Relaxed structures from a DFT study of interstitial Na at the Te core of the Frank partial of interstitial type in CdTe (F-43m)

They can include metastable forms and reference structures, such as a clean host or a free molecule. Learned potentials proposed many of the starting structures, and made any amorphous part.

The defect in the dipole's cell (Cd312NaTe312, charge -1), relaxed in r2SCAN:
625
Lattice="24.1519 -24.6526 0.0031 23.9229 24.6526 -0.1369 0 0 18.5481" pbc="T T T"
Cd 41.634 2.27 -0.072
Te 33.546 3.309 -0.065
Cd 35.851 5.053 -0.063
Te 19.878 7.14 -0.053
Te 28.049 7.078 -0.083
Cd 22.597 8.005 -0.07
Cd 30.724 8.095 -0.107
Te 22.676 10.859 -0.089
Cd 25.369 11.782 -0.105
Cd 17.418 12.193 -0.067
Cd 25.394 -22.23 -0.006
Cd 27.924 -18.442 -0.006
Te 27.929 -15.622 -0.02
Cd 30.629 -14.788 -0.006
Cd 22.635 -14.665 -0.018
Te 30.629 -11.966 -0.025
Te 22.632 -11.832 -0.02
Cd 33.401 -11.371 -0.037
Cd 25.303 -10.863 -0.022
Te 9.503 -9.505 0.005
Te 33.352 -8.512 -0.033
Cd 12.058 -8.189 -0.012
Te 25.336 -8.022 -0.024
Cd 36.128 -7.96 -0.015
Cd 19.921 -7.164 -0.022
Cd 28.041 -7.127 -0.026
Te 12.24 -5.371 0.002
Cd 6.744 -5.133 -0.001
Te 36.074 -5.081 0.027
Te 19.951 -4.309 -0.026
Te 28.099 -4.275 -0.023
Cd 14.58 -3.579 0.037
Cd 30.839 -3.443 -0.02
Cd 22.624 -3.318 -0.027
Te 6.657 -2.323 0.012
Te 30.859 -0.555 0.011
Te 22.625 -0.461 -0.038
Cd 16.962 0.336 0.046
Cd 33.583 0.344 -0.01
Cd 25.34 0.448 -0.026
Te 3.86 1.412 -0.013
Te 17.039 3.349 0.02
Te 25.317 3.302 -0.044
Cd 28.037 4.22 -0.049
Cd 19.758 4.253 -0.029
Te 11.852 8.636 -0.032
Cd 14.697 8.777 -0.007
Te 14.642 11.655 -0.036
Cd 11.815 5.896 0.276
Cd 37.712 1.987 1.047
Cd 40.478 -1.38 2.023
Te 7.981 1.528 2
Te 43.096 -2.348 2.124
Te 40.225 -5.811 2.189
Cd 42.976 -5.154 2.176
Te 16.013 -4.682 2.245
Te 10.739 -2.016 2.213
Cd 8.036 -1.266 2.226
Te 40.302 1.402 2.222
Cd 5.313 2.38 2.195
Cd 45.518 2.391 2.167
Te 12.948 4.275 2.173
Cd 32.139 4.269 2.25
Te 37.389 4.509 2.235
Cd 39.945 5.768 2.154
Te 23.972 7.072 2.249
Te 32.106 7.171 2.213
Cd 26.673 8.003 2.237
Cd 34.561 8.673 2.161
Te 26.724 10.852 2.216
Te 34.69 11.516 2.182
Cd 21.392 11.875 2.235
Cd 29.39 11.863 2.202
Te 21.414 14.711 2.208
Te 29.427 14.711 2.19
Cd 24.106 15.602 2.199
Cd 32.012 15.902 2.193
Cd 16.076 16.025 2.224
Te 24.102 18.433 2.178
Cd 26.756 19.416 2.187
Cd 24.116 23.233 2.165
Te 24.23 -23.249 2.338
Te 21.388 -19.446 2.305
Cd 24.016 -18.432 2.308
Te 16.002 -16.068 2.308
Te 31.933 -15.783 2.293
Te 23.965 -15.605 2.302
Cd 18.596 -14.891 2.297
Cd 26.63 -14.653 2.303
Te 34.682 -12.372 2.307
Te 18.638 -12.058 2.293
Cd 13.291 -11.766 2.321
Te 26.632 -11.82 2.297
Cd 29.338 -10.959 2.297
Cd 21.255 -10.928 2.294
Te 37.418 -9.052 2.299
Te 13.431 -8.933 2.333
Te 21.299 -8.082 2.294
Te 29.361 -8.119 2.294
Cd 15.936 -7.529 2.277
Cd 32.111 -7.376 2.281
Cd 23.97 -7.089 2.292
Te 8.133 -5.936 2.32
Cd 10.737 -4.803 2.313
Te 32.138 -4.506 2.299
Te 24.019 -4.24 2.289
Cd 18.557 -3.386 2.299
Cd 26.725 -3.329 2.294
Te 2.827 -2.402 2.335
Te 34.897 -0.887 2.349
Te 18.552 -0.51 2.279
Te 26.752 -0.474 2.292
Cd 29.475 0.422 2.325
Cd 21.231 0.473 2.28
Te 21.18 3.334 2.288
Te 29.443 3.288 2.271
Cd 23.909 4.219 2.277
Cd 15.718 4.637 2.283
Te 5.071 5.202 2.277
Cd 7.745 6.047 2.316
Te 15.884 7.566 2.289
Cd 18.626 8.249 2.27
Te 18.664 11.105 2.253
Cd 13.334 12.733 2.284
Cd 34.919 -3.827 2.362
Cd 13.25 -0.322 2.373
Cd 10.551 9.444 2.375
Cd 37.063 0.024 4.018
Te 11.865 1.466 4.195
Te 39.034 -2.056 4.352
Cd 9.235 2.316 4.387
Cd 38.901 -4.843 4.51
Cd 44.37 -1.423 4.453
Te 44.258 1.385 4.465
Te 41.377 5.077 4.481
Te 35.961 7.903 4.479
Cd 30.727 8.096 4.534
Cd 38.488 9.268 4.495
Te 30.766 10.967 4.522
Cd 25.382 11.796 4.537
Cd 33.301 12.307 4.506
Te 25.428 14.64 4.517
Te 17.366 14.998 4.543
Cd 28.09 15.644 4.511
Cd 20.11 15.699 4.525
Te 20.116 18.519 4.494
Te 28.104 18.483 4.496
Cd 22.799 19.406 4.494
Te 22.842 22.234 4.471
Cd 25.593 -22.252 4.606
Te 25.319 -19.426 4.611
Cd 20.066 -18.519 4.621
Cd 27.967 -18.473 4.608
Te 19.994 -15.705 4.618
Te 27.936 -15.646 4.61
Cd 30.635 -14.811 4.608
Cd 22.628 -14.658 4.614
Te 14.694 -12.545 4.633
Te 30.628 -11.982 4.611
Te 22.623 -11.825 4.616
Cd 33.384 -11.321 4.613
Cd 17.242 -11.233 4.612
Cd 25.296 -10.857 4.611
Te 9.512 -9.51 4.643
Te 33.347 -8.479 4.611
Te 17.331 -8.388 4.597
Te 25.332 -8.017 4.613
Cd 36.13 -7.956 4.625
Cd 19.919 -7.173 4.613
Cd 28.038 -7.122 4.611
Cd 6.789 -5.034 4.631
Te 19.965 -4.316 4.606
Te 28.095 -4.271 4.616
Cd 14.713 -3.872 4.617
Cd 30.837 -3.446 4.619
Cd 22.634 -3.314 4.607
Te 6.824 -2.208 4.622
Cd 4.138 -1.377 4.621
Te 22.649 -0.458 4.594
Cd 33.581 0.341 4.628
Cd 17.098 0.357 4.586
Cd 25.359 0.451 4.611
Te 4.097 1.446 4.584
Cd 41.609 2.277 4.561
Te 25.329 3.305 4.592
Te 33.543 3.307 4.575
Te 16.991 3.358 4.584
Cd 19.713 4.248 4.593
Cd 28.046 4.224 4.589
Cd 35.848 5.047 4.576
Te 9.088 5.117 4.587
Cd 11.956 5.372 4.564
Te 19.891 7.137 4.581
Te 28.052 7.081 4.558
Cd 22.607 8.007 4.571
Te 11.852 8.269 4.605
Cd 14.639 8.741 4.596
Te 22.691 10.863 4.551
Te 14.597 11.614 4.602
Cd 17.376 12.162 4.567
Cd 12.047 -8.149 4.665
Te 12.181 -5.329 4.687
Te 36.075 -5.076 4.666
Te 14.66 -1.069 4.749
Te 30.857 -0.556 4.65
Cd 11.056 -1.143 4.824
Cd 37.705 1.986 5.701
Cd 40.473 -1.381 6.669
Te 40.221 -5.819 6.828
Cd 42.972 -5.159 6.816
Te 43.09 -2.353 6.769
Cd 45.532 2.389 6.756
Cd 39.946 5.771 6.797
Cd 34.562 8.668 6.804
Te 34.689 11.511 6.826
Cd 29.397 11.881 6.839
Te 21.408 14.699 6.843
Te 29.446 14.733 6.829
Cd 24.1 15.597 6.833
Cd 32.028 15.949 6.812
Te 24.105 18.429 6.81
Cd 26.76 19.414 6.804
Cd 24.13 23.227 6.772
Te 24.245 -23.254 6.878
Te 21.391 -19.448 6.932
Cd 24.018 -18.434 6.914
Te 31.94 -15.804 6.913
Te 23.962 -15.606 6.927
Cd 18.593 -14.887 6.936
Cd 26.626 -14.653 6.915
Te 34.683 -12.4 6.911
Te 18.633 -12.053 6.939
Te 26.628 -11.82 6.926
Cd 29.333 -10.958 6.92
Cd 21.251 -10.925 6.936
Te 37.413 -9.064 6.938
Te 21.294 -8.079 6.936
Te 29.357 -8.119 6.929
Cd 15.971 -7.596 6.95
Cd 32.106 -7.374 6.937
Cd 23.965 -7.084 6.93
Te 8.171 -5.878 6.946
Te 16.08 -4.755 6.937
Te 32.134 -4.505 6.942
Te 24.014 -4.235 6.932
Cd 18.59 -3.378 6.928
Cd 26.722 -3.327 6.935
Te 2.844 -2.403 6.917
Te 18.599 -0.504 6.903
Te 26.749 -0.472 6.94
Cd 21.269 0.473 6.919
Te 40.301 1.401 6.864
Te 8.095 1.52 6.923
Cd 5.408 2.376 6.922
Te 21.189 3.336 6.898
Te 29.442 3.288 6.913
Te 12.922 4.121 6.936
Cd 23.916 4.225 6.906
Cd 32.138 4.268 6.891
Te 37.388 4.514 6.876
Cd 15.702 4.577 6.884
Te 5.085 5.193 6.925
Cd 7.763 6.025 6.88
Te 23.976 7.077 6.894
Te 32.106 7.17 6.854
Te 15.858 7.508 6.899
Cd 26.678 8.011 6.877
Cd 18.602 8.217 6.889
Cd 10.562 9.414 6.853
Te 26.731 10.861 6.858
Te 18.646 11.078 6.882
Cd 21.374 11.862 6.864
Cd 13.331 12.722 6.924
Cd 16.07 16.017 6.861
Te 16 -16.065 6.956
Cd 13.295 -11.787 6.955
Te 13.446 -8.956 6.971
Cd 10.725 -4.593 6.995
Cd 34.916 -3.831 7.002
Cd 8.066 -1.309 7.005
Te 34.891 -0.89 6.99
Cd 29.473 0.423 6.965
Na 12.977 0.775 6.974
Te 10.777 -1.824 7.445
Cd 37.057 0.024 8.654
Te 14.687 -0.958 8.914
Cd 11.864 5.697 8.946
Te 39.023 -2.063 8.991
Cd 38.896 -4.851 9.147
Cd 44.392 -1.424 9.082
Te 44.292 1.385 9.075
Te 41.388 5.071 9.114
Te 35.964 7.905 9.123
Cd 38.486 9.28 9.142
Cd 33.297 12.324 9.142
Cd 28.076 15.622 9.148
Te 20.123 18.519 9.13
Te 28.07 18.458 9.13
Cd 22.807 19.411 9.126
Te 22.869 22.24 9.095
Cd 25.46 -22.238 9.199
Te 25.289 -19.414 9.238
Cd 27.932 -18.45 9.214
Te 27.928 -15.63 9.232
Cd 30.629 -14.8 9.205
Cd 22.63 -14.662 9.244
Te 30.626 -11.977 9.236
Cd 33.396 -11.376 9.241
Cd 25.296 -10.858 9.243
Te 33.348 -8.519 9.245
Te 25.329 -8.017 9.249
Cd 28.034 -7.123 9.246
Cd 14.659 -3.811 9.19
Cd 17.179 0.348 9.24
Te 3.942 1.422 9.154
Cd 41.641 2.272 9.184
Te 17.052 3.331 9.181
Te 25.319 3.306 9.232
Te 33.545 3.308 9.215
Cd 28.039 4.224 9.228
Cd 19.776 4.251 9.216
Cd 35.852 5.048 9.219
Te 9.078 5.2 9.245
Te 19.872 7.135 9.218
Te 28.051 7.082 9.197
Cd 22.594 8.006 9.209
Cd 30.726 8.101 9.172
Te 11.857 8.47 9.215
Cd 14.686 8.733 9.201
Te 22.674 10.859 9.188
Te 30.767 10.974 9.159
Te 14.62 11.611 9.237
Cd 25.368 11.786 9.175
Cd 17.395 12.166 9.199
Te 25.413 14.628 9.155
Te 17.371 14.999 9.18
Cd 20.116 15.699 9.161
Cd 20.073 -18.515 9.251
Te 19.994 -15.702 9.255
Te 14.684 -12.533 9.288
Te 22.625 -11.828 9.252
Cd 17.244 -11.249 9.272
Te 9.503 -9.491 9.273
Te 17.347 -8.404 9.283
Cd 12.055 -8.175 9.29
Cd 36.124 -7.967 9.262
Cd 19.926 -7.167 9.26
Te 12.202 -5.348 9.297
Cd 6.763 -5.115 9.263
Te 36.07 -5.087 9.304
Te 19.962 -4.308 9.262
Te 28.093 -4.271 9.254
Cd 30.834 -3.44 9.258
Cd 22.635 -3.313 9.256
Te 6.694 -2.296 9.26
Cd 4.037 -1.394 9.267
Te 30.855 -0.553 9.291
Te 22.636 -0.455 9.259
Cd 33.58 0.342 9.27
Cd 25.35 0.452 9.26
Cd 9.172 2.428 9.391
Cd 37.723 1.981 10.333
Te 11.839 1.966 10.928
Cd 40.478 -1.382 11.294
Cd 42.971 -5.161 11.448
Te 43.096 -2.354 11.393
Cd 13.582 -0.506 11.359
Cd 45.51 2.387 11.397
Te 12.975 4.48 11.383
Cd 39.954 5.763 11.427
Cd 34.562 8.684 11.44
Te 24.094 18.419 11.448
Cd 26.751 19.402 11.449
Cd 24.109 23.23 11.426
Te 24.223 -23.252 11.525
Te 29.18 -19.418 11.55
Te 31.907 -15.748 11.548
Cd 26.622 -14.649 11.547
Te 40.22 -5.826 11.463
Te 7.677 1.428 11.522
Te 40.322 1.402 11.487
Cd 5.046 2.421 11.525
Te 29.441 3.289 11.549
Cd 32.138 4.273 11.527
Cd 15.925 4.512 11.507
Te 37.396 4.506 11.512
Cd 7.697 6.107 11.525
Te 23.966 7.071 11.529
Te 32.109 7.176 11.49
Te 15.797 7.446 11.546
Cd 26.67 8.009 11.514
Cd 18.566 8.183 11.533
Te 26.729 10.859 11.492
Te 18.618 11.044 11.523
Te 34.691 11.529 11.46
Cd 21.35 11.84 11.506
Cd 29.396 11.886 11.476
Te 21.393 14.681 11.482
Te 29.455 14.74 11.463
Cd 24.085 15.585 11.472
Cd 16.065 16.009 11.497
Cd 32.04 15.968 11.457
Te 21.383 -19.449 11.568
Cd 24.008 -18.43 11.558
Te 16.012 -16.073 11.587
Te 23.96 -15.604 11.562
Cd 18.601 -14.887 11.581
Te 34.683 -12.431 11.564
Te 18.641 -12.053 11.595
Te 26.628 -11.818 11.559
Cd 13.29 -11.746 11.608
Cd 29.332 -10.957 11.551
Cd 21.259 -10.926 11.573
Te 37.41 -9.079 11.573
Te 13.427 -8.908 11.633
Te 21.299 -8.079 11.58
Te 29.359 -8.118 11.56
Cd 15.941 -7.518 11.575
Cd 32.109 -7.375 11.555
Cd 23.971 -7.088 11.572
Te 8.197 -5.852 11.581
Te 16.001 -4.663 11.552
Cd 10.774 -4.581 11.595
Te 32.137 -4.506 11.573
Te 24.015 -4.238 11.577
Cd 34.918 -3.829 11.637
Cd 18.564 -3.396 11.58
Cd 26.723 -3.329 11.575
Te 2.82 -2.413 11.59
Te 10.82 -1.724 11.564
Cd 8.001 -1.359 11.557
Te 34.898 -0.888 11.627
Te 18.535 -0.511 11.602
Te 26.746 -0.474 11.583
Cd 29.47 0.424 11.606
Cd 21.229 0.466 11.577
Te 21.17 3.33 11.556
Cd 23.906 4.217 11.55
Cd 10.545 9.374 11.581
Cd 13.327 12.706 11.554
Cd 37.063 0.023 13.299
Te 39.038 -2.056 13.625
Cd 44.368 -1.421 13.718
Te 44.28 1.388 13.721
Te 22.84 22.233 13.735
Cd 38.902 -4.843 13.782
Cd 41.629 2.273 13.825
Te 33.547 3.308 13.848
Te 41.383 5.072 13.755
Te 28.05 7.08 13.83
Te 35.967 7.905 13.753
Cd 22.583 7.998 13.844
Cd 30.724 8.104 13.806
Cd 38.494 9.27 13.769
Te 22.671 10.851 13.823
Te 30.767 10.978 13.794
Cd 25.366 11.783 13.809
Cd 17.354 12.131 13.84
Cd 33.297 12.335 13.776
Te 25.414 14.627 13.789
Te 17.35 14.968 13.815
Cd 28.079 15.62 13.781
Cd 20.094 15.684 13.797
Te 20.109 18.506 13.765
Te 28.082 18.458 13.766
Cd 22.791 19.402 13.762
Cd 25.398 -22.243 13.873
Te 25.278 -19.415 13.882
Cd 20.07 -18.522 13.892
Cd 27.917 -18.44 13.877
Te 20.004 -15.71 13.894
Te 27.908 -15.621 13.876
Cd 30.598 -14.78 13.862
Cd 22.638 -14.661 13.886
Te 14.704 -12.541 13.905
Te 30.624 -11.959 13.873
Te 22.632 -11.829 13.89
Cd 33.391 -11.339 13.863
Cd 17.239 -11.196 13.905
Cd 25.304 -10.862 13.884
Te 9.507 -9.477 13.915
Te 33.35 -8.493 13.875
Te 17.313 -8.346 13.914
Cd 12.022 -8.073 13.936
Te 25.338 -8.022 13.887
Cd 36.131 -7.961 13.895
Cd 19.916 -7.168 13.897
Cd 28.043 -7.127 13.884
Cd 6.777 -5.117 13.909
Te 36.077 -5.081 13.937
Te 19.944 -4.309 13.905
Te 28.098 -4.276 13.89
Cd 14.648 -3.798 13.885
Cd 30.838 -3.446 13.893
Cd 22.621 -3.317 13.893
Te 6.775 -2.294 13.91
Cd 4.106 -1.403 13.895
Te 14.506 -0.952 13.937
Te 30.857 -0.557 13.925
Te 22.616 -0.46 13.902
Cd 33.58 0.343 13.902
Cd 17.078 0.362 13.917
Cd 25.335 0.446 13.898
Te 3.873 1.413 13.866
Cd 8.809 2.309 13.898
Te 16.995 3.34 13.897
Te 25.318 3.3 13.868
Cd 19.752 4.243 13.879
Cd 28.038 4.222 13.864
Cd 35.854 5.048 13.851
Te 8.882 5.126 13.872
Cd 11.676 5.339 13.863
Te 19.854 7.127 13.858
Te 11.812 8.224 13.862
Cd 14.611 8.688 13.872
Te 14.576 11.559 13.874
Te 12.121 -5.234 13.978
Te 11.598 1.859 14.058
Cd 11.415 -1.005 14.193
Cd 37.726 1.982 14.978
Cd 40.48 -1.38 15.939
Te 43.1 -2.348 16.042
Cd 24.109 23.228 16.046
Te 40.225 -5.818 16.098
Cd 42.976 -5.155 16.087
Te 40.325 1.403 16.134
Cd 45.486 2.386 16.053
Te 37.396 4.511 16.148
Cd 39.954 5.768 16.071
Te 32.108 7.173 16.122
Cd 26.669 8.005 16.147
Cd 34.562 8.679 16.07
Cd 10.529 9.412 16.118
Te 26.728 10.855 16.126
Te 34.691 11.523 16.088
Cd 21.36 11.848 16.14
Cd 29.394 11.881 16.113
Te 21.396 14.687 16.114
Te 29.447 14.733 16.102
Cd 24.088 15.589 16.104
Cd 16.072 16.017 16.132
Cd 32.032 15.956 16.102
Te 24.091 18.422 16.081
Cd 26.749 19.397 16.081
Te 24.196 -23.254 16.206
Te 21.379 -19.45 16.211
Te 29.181 -19.401 16.207
Cd 24.003 -18.428 16.203
Te 16.009 -16.068 16.226
Te 31.899 -15.724 16.188
Te 23.963 -15.602 16.208
Cd 18.6 -14.887 16.208
Cd 26.626 -14.649 16.209
Te 34.683 -12.397 16.171
Te 18.641 -12.053 16.21
Cd 13.294 -11.763 16.21
Te 26.633 -11.818 16.205
Cd 29.338 -10.96 16.201
Cd 21.261 -10.929 16.211
Te 37.415 -9.066 16.207
Te 13.449 -8.927 16.209
Te 21.301 -8.083 16.21
Te 29.362 -8.12 16.203
Cd 15.929 -7.461 16.236
Cd 32.112 -7.38 16.202
Cd 23.972 -7.091 16.205
Te 8.182 -5.87 16.237
Te 32.138 -4.51 16.212
Te 24.016 -4.242 16.206
Cd 18.535 -3.38 16.215
Cd 26.723 -3.332 16.208
Te 2.816 -2.419 16.192
Te 26.749 -0.477 16.211
Cd 29.472 0.422 16.237
Cd 21.179 0.455 16.21
Te 7.626 1.392 16.215
Cd 5.035 2.443 16.211
Te 21.169 3.323 16.194
Te 29.441 3.288 16.184
Cd 23.903 4.213 16.184
Cd 32.137 4.271 16.161
Cd 7.698 6.133 16.217
Te 23.966 7.067 16.159
Te 15.809 7.487 16.201
Cd 18.579 8.201 16.184
Te 18.628 11.06 16.158
Cd 13.332 12.719 16.198
Te 15.96 -4.608 16.265
Cd 10.71 -4.499 16.343
Cd 34.918 -3.832 16.272
Cd 8.04 -1.416 16.278
Te 34.892 -0.892 16.259
Te 18.479 -0.499 16.252
Cd 15.878 4.547 16.271
Te 12.945 4.649 16.401
Te 10.76 -1.707 16.739
Te 11.976 2.086 16.944
Cd 37.059 0.023 17.92
Cd 9.303 2.492 18.163
Te 39.029 -2.058 18.262
Cd 38.9 -4.846 18.418
Cd 44.393 -1.42 18.362
Te 14.383 -0.76 18.417
Te 44.287 1.389 18.39
Te 41.386 5.07 18.395
Te 35.963 7.909 18.387
Cd 38.486 9.285 18.404
Te 30.765 10.967 18.429
Cd 33.297 12.313 18.411
Te 25.406 14.624 18.424
Cd 28.068 15.613 18.417
Cd 20.13 15.714 18.435
Te 28.05 18.447 18.409
Te 20.129 18.531 18.403
Cd 22.813 19.419 18.404
Te 22.871 22.247 18.382
Te 25.279 -19.405 18.526
Cd 20.072 -18.519 18.536
Te 19.999 -15.707 18.529
Te 14.682 -12.527 18.539
Cd 17.237 -11.229 18.524
Te 17.334 -8.383 18.517
Cd 4.017 -1.402 18.53
Te 9.065 5.251 18.5
Te 17.383 15.023 18.453
